{"formula": "Ga3Al2BAs6", "sg": "P3m1, #156", "xc": "CAM-B3LYP", "V/N [Å³/atom]": 21}
{"formula": "Zr3Te", "sg": "Pm-3m, #221", "xc": "MS0", "remark": "doubtful", "mean Fermi speed [10⁵ m/s]": 3.674}
{"formula": "MoW2RuCN", "sg": "Imm2, #44", "xc": "SOGGA", "V/N [Å³/atom]": 12}
{"formula": "TiSn", "sg": "P6_3/mmc, #194", "case": "constrained to the TiGe lattice", "xc": "GGA-PBEsol", "minimum optical phonon frequency ω_min at the Γ point (imaginary modes negative) [1/cm]": 160.3}
{"formula": "calcium metatantalate", "sg": "P4/mmm, #123", "xc": "GGA-PBEsol", "remark": "doubtful: two programs disagree under PBEsol", "minimum optical phonon frequency ω_min at the Γ point (imaginary modes negative) [1/cm]": -55.40}
{"formula": "BeCd3STe3", "sg": "P3m1", "xc": "GGA-PBEsol", "m_e* [mₑ]": 0.10}
{"formula": "Sn6Si5Ge", "sg": "Cm, #8", "xc": "SCAN+rVV10", "remark": "doubtful", "m_e* [mₑ]": 0.12}
{"formula": "ordered ZnS0.2Te0.8", "sg": "R3m, #160", "xc": "r2SCAN+SOC", "m_e* [mₑ]": 0.15}
{"formula": "Pt2Fe5Pd", "sg": "I4/mmm", "xc": "TPSS", "density of electronic states g(E) within roughly 0.4 eV on either side of the Fermi level [states/eV per atom]": 0.908, "spin polarisation near the Fermi level [%]": -58.17, "maximum local spin moment [Bohr magnetons]": 2.839}
{"formula": "Pt3STe5", "sg": "R3", "xc": "LDA", "density of electronic states g(E) within roughly 0.4 eV on either side of the Fermi level [states/eV per atom]": 0.382}
{"formula": "HfZr2VN4", "sg": "Pmmm, #47", "case": "constrained to the HfZr2NbN4 lattice", "xc": "GGA-PBEsol", "density of electronic states g(E) within roughly 0.2 eV on either side of the Fermi level [states/eV per atom]": 0.451, "spin polarisation near the Fermi level [%]": 19.30, "maximum local spin moment [Bohr magnetons]": 1.197}
{"formula": "Y2Mn2Ga", "sg": "Cmmm, #65", "xc": "r²SCAN", "ΔH_f [eV/atom]": 0.0}
{"formula": "Ti3MoC3N", "sg": "R3m, #160", "xc": "r2SCAN+SOC", "density of electronic states g(E) within roughly 0.2 eV on either side of the Fermi level [states/eV per atom]": 0.368}
{"formula": "anti-Ruddlesden-Popper Ca4Sb2O", "sg": "I4/mmm, #139", "xc": "PBEsol+D3(BJ)", "calculated band gap [eV]": 0.9}
{"formula": "NiCo2In3", "sg": "P4/mmm", "xc": "HSE06", "density of electronic states g(E) within roughly 0.2 eV on either side of the Fermi level [states/eV per atom]": 0.256, "spin polarisation near the Fermi level [%]": -23.11, "maximum local spin moment [Bohr magnetons]": 1.899}
{"formula": "ordered Zn0.5Cd0.5Sb2", "sg": "Pc, #7", "xc": "DD-r2SCANH+SOC", "calculated band gap [eV]": 1.1}
{"formula": "GaGe", "sg": "P4/nmm", "xc": "GGA-PBEsol", "remark": "doubtful", "mean Fermi speed [10⁵ m/s]": 11.13}
{"formula": "Sr2ScNbO6", "sg": "R-3, #148", "xc": "LC-ωPBE", "V/N [Å³/atom]": 13}
{"formula": "ordered In0.25Al0.75N", "sg": "Amm2, #38", "case": "ε_biax = +3% in the (001) plane", "xc": "r²SCAN", "minimum optical phonon frequency ω_min at the Γ point (imaginary modes negative) [1/cm]": 146.7, "orientation-averaged phonon thermal conductivity at 300 K [W/mK]": 71.72, "orientation-averaged phonon thermal conductivity at 300 K for isotopically pure material [W/mK]": 72.11}
{"formula": "Cd2SnSe2S2", "sg": "Fmm2, #42", "xc": "LAK", "V/N [Å³/atom]": 30}
{"formula": "RbReCl6", "sg": "R-3, #148", "xc": "r²SCAN", "minimum optical phonon frequency ω_min at the Γ point (imaginary modes negative) [1/cm]": 45.22}
{"formula": "Na2PbSnCl6", "sg": "R3, #146", "xc": "GGA-PBEsol", "static dielectric constant κ": 19}
{"formula": "Zr2Nb2CO3", "sg": "Cmmm, #65", "xc": "MACE-MPA-0 (machine-learned potential)", "remark": "doubtful: it relaxed to a cell whose proportions differ from the given one's by over 8%; without LO-TO splitting", "ω_max(Γ) [1/cm]": 582}
{"formula": "Sn3S3Se2Te", "sg": "P3m1, #156", "xc": "HSE06", "density of electronic states g(E) within roughly 0.2 eV on either side of the Fermi level [states/eV per atom]": 0.115}